tetragonal ordered Mg0.5Hg0.5Se in P-4m2 (under biaxial strain of +3.6% in the (001) plane) was studied in DFT-r2SCAN, where its unit cell dimension a equals 4.471 Å, its lattice parameter c equals 5.640 Å, its mass per unit volume equals 5.640 g/cm³, its average nearest-neighbor distance equals 2.618 Å, its min. Se–1NN distance equals 2.591 Å and its largest Se–ligand distance in the first coordination shell equals 2.697 Å.